DFT results

Formula, Space group, Functional, B_0 [GPa]
Nb2MoSiGe, "Pmc2_1, orthorhombic", PBEsol, 209
W3PN2, P-62c, SevenNet-l3i5 (machine-learned potential), 351